Simulation summary

| Crystal | Symmetry | Case | Functional | Remark | Result |
|---|---|---|---|---|---|
| yttrium aluminum garnet (Y3Al5O12) | - | Fe_i, at the chemical-potential limit giving the lowest formation energy, Δμ(Fe) = 0 eV (elemental reference) | r2SCAN with HSE06 band edges | a lower state may be missing; the defect may not keep this charge in a larger cell; an unsure finite-size correction; not checked against measurements | formation energy E_f of the defect with charge +5 for a Fermi level at the top of the valence band -4.89 eV |
| zinc-blende GaSb | F-43m | Bi on Ga's site, in the growth that favours it most, with chemical potentials relative to the elements of -0.03 eV for Bi and -0.42 eV for Ga | r2SCAN+rVV10 with HSE06 band edges | an unsure finite-size correction; not checked against measurements | formation energy E_f of the defect with charge +2 for a Fermi level at the top of the valence band 1.06 eV; formation energy E_f of the defect with charge +1 for a Fermi level at the top of the valence band 1.10 eV; formation energy E_f of the defect with charge 0 for a Fermi level at the top of the valence band 1.58 eV; formation energy E_f of the defect with charge -1 for a Fermi level at the top of the valence band 2.88 eV; formation energy E_f of the defect with charge -2 for a Fermi level at the top of the valence band 4.09 eV; energy of defect formation with the Fermi level at the gap centre 1.54 eV |
| B4C | Cm | Ta_i, at the chemical-potential limit giving the lowest formation energy, Δμ(Ta) = -2.03 eV (elemental reference) | r2SCAN with HSE06 band edges | a lower state may be missing; not checked against measurements | formation energy E_f of the defect with charge -2 for a Fermi level at the top of the valence band 15.51 eV |
| cubic SrTiO3 | - | Bi_Sr, under the most favourable growth conditions for the dopant, Δμ_Bi = 0 eV and Δμ_Sr = -4.97 eV relative to the elemental phases | r2SCAN with HSE06 band edges | not checked against measurements | formation energy E_f of the defect with charge +1 for a Fermi level at the top of the valence band -2.29 eV; energy of defect formation with the Fermi level at the gap centre -0.62 eV |
| ordered AlSb0.75As0.25 | P-43m | Te_As, alloy with ordered site occupancies, growth conditions best suited to forming the defect, μ_Te − μ_Te(elemental) = -0.88 eV, μ_As − μ_As(elemental) = -1.22 eV | r2SCAN+rVV10 with HSE06 band edges | not checked against measurements | formation energy E_f of the defect with charge +1 for a Fermi level at the top of the valence band -0.77 eV; energy of defect formation with the Fermi level at the gap centre -0.06 eV |
| Al7BN8 | Cm | Gd_B, alloy with ordered site occupancies, growth conditions best suited to forming the defect, μ_Gd − μ_Gd(elemental) = -1.4 eV, μ_B − μ_B(elemental) = -0.47 eV | r2SCAN with HSE06 band edges + a polaron self-interaction correction | the host itself is unstable; the chemical potentials are unsure; not converged with the cell's size; the guest's 4f shell is frozen; not checked against measurements | formation energy E_f of the defect with charge +1 for a Fermi level at the top of the valence band -1.06 eV |
| LiNbO3-type LiTaO3 | - | Ag_i, at the chemical-potential limit giving the lowest formation energy, Δμ(Ag) = 0 eV (elemental reference) | r2SCAN with HSE06 band edges | a lower state may be missing; not checked against measurements | formation energy E_f of the defect with charge 0 for a Fermi level at the top of the valence band 4.45 eV |
| rhombohedral Sb2Te3 | R-3m | Re on Sb's site, in the growth that favours it most, with chemical potentials relative to the elements of -0.07 eV for Re and 0 eV for Sb | r2SCAN+rVV10 with HSE06 band edges | an unsure finite-size correction; the defect may not keep this charge in a larger cell; not checked against measurements | formation energy E_f of the defect with charge +3 for a Fermi level at the top of the valence band 1.97 eV; formation energy E_f of the defect with charge -2 for a Fermi level at the top of the valence band 2.70 eV |
| stibnite Sb2S3 | Pnma | Cr_Sb, Wyckoff 4c, CN = 5 (S), d_avg = 2.70 Å, growth conditions minimizing the formation energy, with μ_Cr − μ_Cr(element) = -1.99 eV and μ_Sb − μ_Sb(element) = 0 eV | r2SCAN+rVV10 with HSE06 band edges | a lower state may be missing; not checked against measurements | formation energy E_f of the defect with charge -2 for a Fermi level at the top of the valence band 4.25 eV |
| ordered AlSb0.125As0.875 | F-43m | O_Sb, alloy with ordered site occupancies, growth conditions best suited to forming the defect, μ_O − μ_O(elemental) = -5.51 eV, μ_Sb − μ_Sb(elemental) = -0.54 eV | r2SCAN with HSE06 band edges | not checked against measurements | formation energy E_f of the defect with charge +1 for a Fermi level at the top of the valence band 1.47 eV; formation energy E_f of the defect with charge -1 for a Fermi level at the top of the valence band 3.92 eV |
| cubic ZnS | - | Si_i, at the chemical-potential limit giving the lowest formation energy, Δμ(Si) = 0 eV (elemental reference) | r2SCAN with HSE06 band edges | a lower state may be missing; an unsure finite-size correction; not checked against measurements | formation energy E_f of the defect with charge +3 for a Fermi level at the top of the valence band 0.76 eV |
| ordered In0.25Al0.75P | P-43m | Mg_i, ordered alloy, under the most favorable growth conditions for the defect, Δμ_Mg = -0.87 eV relative to the elemental phase | r2SCAN with HSE06 band edges | a lower state may be missing; the guest may have taken a host atom's site; not checked against measurements | formation energy E_f of the defect with charge 0 for a Fermi level at the top of the valence band 3.80 eV |
| GeAsSe | Pnna | Bi_Se, under the most favourable growth conditions for the dopant, Δμ_Bi = -0.35 eV and Δμ_Se = -0.5 eV relative to the elemental phases | r2SCAN+rVV10 with HSE06 band edges | not converged with the cell's size; the defect may not keep this charge in a larger cell; an unsure finite-size correction; not checked against measurements | formation energy E_f of the defect with charge +4 for a Fermi level at the top of the valence band 1.31 eV |
| rhombohedral LaAlO3 | - | Ca_Al, under the most favourable growth conditions for the dopant, Δμ_Ca = -5.31 eV and Δμ_Al = -7.22 eV relative to the elemental phases | r2SCAN with HSE06 band edges | not checked against measurements | formation energy E_f of the defect with charge +1 for a Fermi level at the top of the valence band 4.42 eV; formation energy E_f of the defect with charge -1 for a Fermi level at the top of the valence band 4.58 eV; energy of defect formation with the Fermi level at the gap centre 1.93 eV |
| α-Bi2Se3 | - | S_Se, site 3a, first shell 6 × Bi at 3.07 Å on average, in the dopant's best-case growth limit, with S at -0.03 eV and Se at 0 eV versus their elemental reference phases | r2SCAN+rVV10 with HSE06 band edges | not checked against measurements | formation energy E_f of the defect with charge 0 for a Fermi level at the top of the valence band 0.04 eV; energy of defect formation with the Fermi level at the gap centre 0.04 eV |
| ordered Mg0.125Zn0.875Se | F-43m | Ir_Mg, alloy with ordered site occupancies, growth conditions best suited to forming the defect, μ_Ir − μ_Ir(elemental) = 0 eV, μ_Mg − μ_Mg(elemental) = -2.32 eV | r2SCAN with HSE06 band edges | not checked against measurements | formation energy E_f of the defect with charge +3 for a Fermi level at the top of the valence band 1.06 eV; formation energy E_f of the defect with charge +2 for a Fermi level at the top of the valence band 1.03 eV; formation energy E_f of the defect with charge +1 for a Fermi level at the top of the valence band 1.43 eV; formation energy E_f of the defect with charge 0 for a Fermi level at the top of the valence band 2.36 eV; formation energy E_f of the defect with charge -1 for a Fermi level at the top of the valence band 4.67 eV; formation energy E_f of the defect with charge -3 for a Fermi level at the top of the valence band 10.26 eV |
| orthorhombic Sb2Se3 | - | Cl_Se, Wyckoff 4c, CN = 3 (Sb), d_avg = 2.76 Å, growth conditions minimizing the formation energy, with μ_Cl − μ_Cl(element) = -1.49 eV and μ_Se − μ_Se(element) = -0.48 eV | r2SCAN+rVV10 with HSE06 band edges | a lower state may be missing; not checked against measurements | formation energy E_f of the defect with charge +1 for a Fermi level at the top of the valence band -0.58 eV; formation energy E_f of the defect with charge -1 for a Fermi level at the top of the valence band 1.83 eV; energy of defect formation with the Fermi level at the gap centre 0.12 eV |
| cristobalite-like GeSe2 | I-42d | Au_i, at the chemical-potential limit giving the lowest formation energy, Δμ(Au) = 0 eV (elemental reference) | r2SCAN+rVV10 with HSE06 band edges | a lower state may be missing; not checked against measurements | formation energy E_f of the defect with charge +1 for a Fermi level at the top of the valence band -0.38 eV; energy of defect formation with the Fermi level at the gap centre 0.81 eV |
| ordered In0.5Al0.5P | P-4m2 | Sb_In, under the most favourable growth conditions for the dopant, Δμ_Sb = 0 eV and Δμ_In = -0.76 eV relative to the elemental phases | r2SCAN with HSE06 band edges | not checked against measurements | formation energy E_f of the defect with charge +2 for a Fermi level at the top of the valence band -0.43 eV; formation energy E_f of the defect with charge +1 for a Fermi level at the top of the valence band 0.47 eV; formation energy E_f of the defect with charge 0 for a Fermi level at the top of the valence band 1.81 eV; formation energy E_f of the defect with charge -1 for a Fermi level at the top of the valence band 3.96 eV; formation energy E_f of the defect with charge -2 for a Fermi level at the top of the valence band 6.31 eV; energy of defect formation with the Fermi level at the gap centre 1.61 eV |
| rhombohedral Bi2Te3 | R-3m | Er on Bi's site, with chemical potentials relative to the elements of 0 eV for Er and 0 eV for Bi | r2SCAN+rVV10 with HSE06 band edges | the guest's 4f shell is frozen; not checked against measurements | formation energy E_f of the defect with charge +2 for a Fermi level at the top of the valence band -2.33 eV; formation energy E_f of the defect with charge 0 for a Fermi level at the top of the valence band -3.19 eV; energy of defect formation with the Fermi level at the gap centre -3.19 eV |
| ordered GeSe0.25S0.75 | P-1 | Bi_S, ordered alloy phase, Wyckoff 2i, CN = 3 (Ge), d_avg = 2.43 Å, growth giving the lowest defect E_f, element-referenced chemical potentials Bi: -0.37 eV, S: -0.6 eV | r2SCAN+rVV10 with HSE06 band edges | not checked against measurements | formation energy E_f of the defect with charge +3 for a Fermi level at the top of the valence band 2.44 eV; formation energy E_f of the defect with charge 0 for a Fermi level at the top of the valence band 2.02 eV; formation energy E_f of the defect with charge -1 for a Fermi level at the top of the valence band 2.55 eV; energy of defect formation with the Fermi level at the gap centre 1.74 eV |
| ZnSe | - | Ag_i, at the chemical-potential limit giving the lowest formation energy, Δμ(Ag) = 0 eV (elemental reference) | r2SCAN with HSE06 band edges | a lower state may be missing; not checked against measurements | formation energy E_f of the defect with charge +1 for a Fermi level at the top of the valence band 0.38 eV; energy of defect formation with the Fermi level at the gap centre 1.59 eV |
| Zn2SnO4 | P4122 | K on Zn's site, on the 4c site with 4 O neighbours at a mean 1.99 Å, in the growth that favours it most, with chemical potentials relative to the elements of -2.36 eV for K and -2.18 eV for Zn | r2SCAN with HSE06 band edges + a polaron self-interaction correction | not converged with the cell's size; not checked against measurements | formation energy E_f of the defect with charge 0 for a Fermi level at the top of the valence band 3.14 eV |
| ordered AlSb0.5As0.5 | P-4m2 | Ti_i, ordered alloy, under the most favorable growth conditions for the defect, Δμ_Ti = -1.17 eV relative to the elemental phase | r2SCAN+rVV10 with HSE06 band edges | a lower state may be missing; an unsure finite-size correction; not checked against measurements | formation energy E_f of the defect with charge +3 for a Fermi level at the top of the valence band 1.04 eV |
| Ga3AlP4 | P-43m | Re on Al's site, an ordered alloy, in the growth that favours it most, with chemical potentials relative to the elements of -0.13 eV for Re and -0.83 eV for Al | r2SCAN with HSE06 band edges | the defect may not keep this charge in a larger cell; not checked against measurements | formation energy E_f of the defect with charge +3 for a Fermi level at the top of the valence band 2.25 eV |
| PbZrO3 | Pbam | Co on Zr's site, in the growth that favours it most, with chemical potentials relative to the elements of -1.77 eV for Co and -9.04 eV for Zr | r2SCAN with HSE06 band edges | an unsure finite-size correction; not checked against measurements | formation energy E_f of the defect with charge +7 for a Fermi level at the top of the valence band -1.64 eV |
| ordered Ga0.875Al0.125As | F-43m | Te_As, site 16e of an ordered alloy, 4 Ga neighbours, ⟨d⟩ = 2.46 Å, most favourable growth regime, elemental-referenced chemical potentials of -0.89 eV (Te) and -0.9 eV (As) | r2SCAN with HSE06 band edges | not checked against measurements | formation energy E_f of the defect with charge +1 for a Fermi level at the top of the valence band -0.29 eV; energy of defect formation with the Fermi level at the gap centre 0.45 eV |
| 1T-HfS2 | P-3m1 | Bi_S, chemical potentials referenced to the elemental phases | HSE | not converged with the cell's size; an unsure finite-size correction; not checked against measurements | formation energy E_f of the defect with charge +5 for a Fermi level at the top of the valence band 0.04 eV |
| wurtzite BeO | P63mc | Ir on Be's site, in the growth that favours it most, with chemical potentials relative to the elements of 0 eV for Ir and -4.52 eV for Be | r2SCAN with HSE06 band edges | an unsure finite-size correction; not converged with the cell's size; not checked against measurements | formation energy E_f of the defect with charge -5 for a Fermi level at the top of the valence band 43.51 eV |
| ordered Ga0.125Al0.875N | Cm | Ar_i, ordered alloy, under the most favorable growth conditions for the defect, Δμ_Ar = 0 eV relative to the elemental phase | r2SCAN with HSE06 band edges | a lower state may be missing; an unsure finite-size correction; not checked against measurements | formation energy E_f of the defect with charge +4 for a Fermi level at the top of the valence band 6.30 eV; formation energy E_f of the defect with charge +2 for a Fermi level at the top of the valence band 7.37 eV |
| WO3 | P21/c | As_i, at the chemical-potential limit giving the lowest formation energy, Δμ(As) = 0 eV (elemental reference) | r2SCAN with HSE06 band edges | a lower state may be missing; an unsure finite-size correction; not checked against measurements | formation energy E_f of the defect with charge +5 for a Fermi level at the top of the valence band -10.07 eV |
| zinc-blende AlP | F-43m | Ca on Al's site, in the growth that favours it most, with chemical potentials relative to the elements of -2.4 eV for Ca and -1.25 eV for Al | r2SCAN with HSE06 band edges | not checked against measurements | formation energy E_f of the defect with charge +1 for a Fermi level at the top of the valence band 2.49 eV; formation energy E_f of the defect with charge -1 for a Fermi level at the top of the valence band 3.51 eV; energy of defect formation with the Fermi level at the gap centre 2.37 eV |